Calculated properties

When a Ga atom (bonded to 4 O; 3.48 Å from the defect) at interstitial H (charge -1; as H on metal; nearest metals Ga at 1.5 Å, Ga at 2.7 Å, Ga at 2.9 Å, In at 3.2 Å and Ga at 3.3 Å) in amorphous In-Ga-O with In:Ga = 1:5 is calculated with HSE06 on r²SCAN geometries (remark: such values missed their lab check; a learned potential made the glass; usually not the lowest form at this charge; includes a lasting rearrangement of the glass), the NQCC C_Q for Ga-71 is -11.9 MHz.